{"compound": "PdFe", "space_group": "No. 194", "method": "PBEsol", "total magnetic moment per atom [Bohr magnetons per atom]": 1.6, "observed": "PdFe (disordered fcc, Fm-3m): saturation moment per atom = 1.5 μB (298 K, atomically disordered)"}
{"compound": "CrKO2", "space_group": "No. 12", "method": "PBE+U", "max. atomic spin moment ms [μ_B]": 2.986}
{"compound": "Ga2NAs", "space_group": "No. 8", "system": "neutral missing As atom (site 1 of 4), simulation box of 32 atoms", "method": "r²SCAN", "mean outward displacement of first-shell atoms from the defect site [Å]": -0.306, "largest displacement of a host atom [Å]": 0.494}
{"compound": "CuPt-ordered GaAlAs2", "space_group": "R3m", "system": "(11-20) surface, 6.0 Å film", "method": "PBEsol", "ionisation energy [eV]": 5.2}
{"compound": "AlTlF4", "space_group": "No. 140", "system": "neutral missing Al atom, simulation box of 24 atoms", "method": "PBEsol", "remark": "doubtful: the moment doesn't fit the electron count, so bands are partly filled on this k-mesh", "M_tot per cell [μ_B]": 0.595, "max. atomic spin moment ms [μ_B]": 0.062}
{"compound": "PbSi4CGe4", "space_group": "No. 44", "method": "r²SCAN", "cell length a [Å]": 3.778, "b lattice parameter [Å]": 3.915, "length of lattice vector c [Å]": 27.84}
{"compound": "(11-20) AlBN2 surface", "space_group": "No. 156", "system": "film 8.6 angstroms in thickness", "method": "rVV10", "electron affinity [eV]": 2.8}
{"compound": "(0 1 0) Rh2SiGe surface", "space_group": "No. 26", "system": "film 12.9 angstroms in thickness", "method": "PBEsol", "γ_surf [J/m^2]": 2.4}